compound; space group; case; functional; remark; top optical phonon [cm-1]
CuIrSr2N2; Pmmm; lattice fixed to that of Ca2IrCuN2; HSE06; without LO-TO splitting; 957
C2I4S2; P2_1/c; -; HSE06+D3(BJ); without LO-TO splitting; 813